We ran r2SCAN+rVV10 on titanium trichloride (TiCl₃) (space group C2/m, no. 12) and found that its highest magnetic moment on any atom is 0.61 μ_B, its saturation magnetisation μ_0M_s is 0.00 T and its ferromagnetic stabilization energy relative to the lowest competing magnetic order is -102 meV per magnetic atom.
When LaRe₂Si₂ (space group Imma, no. 74) is calculated with DFT (PBE), the formation energy per atom is -0.54 eV atom⁻¹.
We ran r2SCAN+rVV10 on Cs₂PdAs₂ (space group Cmcm, no. 63) and found that its magnetization M is 0.00 μB per atom.
When L12 Pt₃Pb is calculated with r2SCAN meta-GGA, the formation energy per atom is -0.12 eV atom⁻¹.
When EuNbB4 (space group P6/mmm) is calculated with r2SCAN meta-GGA, the magnetization M is 0.00 μB per atom.
When Li2AgBiO4 (space group P2/m) is calculated with r2SCAN meta-GGA, the calculated minimum vertical gap between the valence and conduction bands is 0.69 eV.
We ran r2SCAN meta-GGA on Cs2Pu2O7 (space group I4/mmm) and found that its formation energy per atom is -2.43 eV atom⁻¹.
When MnFeAlO₄ (space group Imma, no. 74) is calculated with r2SCAN meta-GGA, the magnetization M is 0.00 μB per atom.
When PbSnO2 (space group Imma) is calculated with r2SCAN+rVV10, the magnetization M is 0.00 μB per atom.
We ran r2SCAN meta-GGA on PdCuAuZn (space group P4/nmm, no. 129) and found that its formation energy per atom is -0.28 eV atom⁻¹.
When TiTa3Ir4 (space group P4/mmm) is calculated with DFT (PBE), the formation energy per atom is -0.64 eV atom⁻¹.
When cubic perovskite KMgBr₃ is calculated with r2SCAN+rVV10, the magnetization M is 0.00 μB per atom.